Compound	Symmetry	Case	Functional	Volume [Å³ per atom]
In₂AlNAs₂	P3m1, No. 156	at p = 4.5 GPa	PBE	21.1
Y2ScInN4	R3m	-	PET-MAD-S 1.6+D3(BJ) (machine-learned potential)	13.1
TiTaRu₂ intermetallic	Fm3̄m, No. 225	-	revPBE	15.6
PdNiGe2	P21/m	-1.5% biaxial strain in the (010) plane	PBEsol	14.4